Simulation summary

Calculations on SrFe2(SO3)4 (space group P2/m, #10) with r2SCAN+U yield a band gap pressure coefficient of 5.7 meV/GPa, a theoretical dE_g/d ln V of -0.29 eV, a theoretical slope of the minimum direct gap vs. ln(V/V0) of -0.50 eV, a d ln M/d ln V of 0.00 and a bulk modulus (K) of 51.8 GPa. Calculations on Ca5N2S2 (space group C2/m, #12) with DFT-r2SCAN yield a band gap pressure coefficient of 28.8 meV/GPa, a theoretical dE_g/d ln V of -1.84 eV, a theoretical slope of the minimum direct gap vs. ln(V/V0) of -2.41 eV and a bulk modulus (K) of 63.7 GPa.